DFT results

The random-alloy phase of Zn0.255Cd0.745S (space group F-43m, No. 216) was studied in r2SCAN, where its avg. NN spacing (Zn–S) equals 2.36 Å and its avg. NN spacing (Cd–S) equals 2.54 Å.
The (010) surface of LiHSO4 (space group P21/c, No. 14) (Li (out of LiO) termination above O (out of LiO) and O) was studied in r²SCAN+rVV10, where its change in distance of the outermost Li atoms from the slab midplane on relaxation equals -0.99 Å.
Within r2SCAN, the (10-1) surface of SrCa3Cu (space group P21/m, No. 11) (Ca termination above Ca and Sr) is found to have a scalar surface stress ½ Tr f (positive if tensile) of 0.3 N/m.
Within r²SCAN with HSE06 band edges, a gallium-on-aluminum antisite defect in CuAu-ordered Ga0.5Al0.5N (space group P-4m2, No. 115) (at the allowed chemical potentials that minimize its formation energy) is found to have a defect formation energy of the 0 charge state for EF at the valence band edge of 0.05 eV.
The (013) surface of DySI (space group Pmmn) (ending in I over S and Dy) was studied in r²SCAN+rVV10 (remark: 4f levels left out), where its scalar surface stress ½ Tr f (positive if tensile) equals 0.0 N/m.
The (011) surface of La5V3O7Se6 (space group Pmmn, No. 59) (OSe termination above La) was studied in r2SCAN, where its surface energy per unit area equals 0.7 J m⁻².
Within HSE06, a fluorine atom occupying an oxygen lattice site in Nd(SO4)(OH) (space group P21/c, No. 14) (4e site (0.24, 0.59, 0.04)) (remark: 4f levels left out) is found to have a (+1/−1) transition level above the valence band of 4.97 eV and a (+1/−1) transition level below the conduction band of 2.41 eV.
Within r2SCAN, N on O's site next to S on O's site in monoclinic HfO2 (space group P21/c) (remark: a level of N_O–S_O may be missing) is found to have a (+1/−1) transition level above the valence band of 2.11 eV.
P vacancy in Ca3Si8P14 (space group P21/c) (site 4e at 0.16 0.55 0.87) was studied in r²SCAN with HSE06 band edges (remark: further charges may be stable), where its unpaired electron count at charge +1 equals 0.00, its unpaired electron count at charge 0 equals 1 and its unpaired electron count at charge -1 equals 0.00.
The (110) surface of TiSnO4 (space group Cmmm) (ending in O over Ti, from the bulk band edges) was studied in r2SCAN, where its electron affinity (EA) equals 5.7 eV.
A carbon vacancy in 27R-SiC (Wyck. 3a, frac. coords. 0 0 0.25) was studied in r²SCAN with HSE06 band edges, where its emission FWHM at 300 K for hole capture in charge state +1 equals 0.52 eV.
The (001) surface of TbMgSn (space group I4/mmm) (ending in Tb over Sn) was studied in r2SCAN, where its surface energy per unit area equals 0.8 J m⁻².
The (110) surface of NiRh2S4 (space group Fd-3m, No. 227) (Rh0.25S0.5 (out of RhS2) termination above NiRhS2) was studied in r2SCAN, where its work function φ equals 5.4 eV.
A sulfur atom occupying a phosphorus lattice site in Zn7P10 (space group Fdd2, No. 43) (Wyck. 16b, frac. coords. 0.08 0.25 0.21) was studied in r²SCAN with HSE06 band edges (remark: further charges may be stable), where its (+1/0) donor level above the valence band equals 2.10 eV and its (+1/0) donor level below the conduction band equals 0.02 eV.
PSe2 (space group C2/m, No. 12) was studied in r²SCAN+rVV10, where its exfoliation energy equals 18.3 meV Å⁻², its E_exf equals 86 meV per atom, its E_exf (unrelaxed layer) equals 22.4 meV Å⁻² and its ionisation energy I of the free-standing layer equals 4.90 eV.
Within r2SCAN, the random-alloy phase of LaCu0.125Al0.875O3 (space group R-3c, No. 167) is found to have a cell volume per atom of 11 Å³/atom.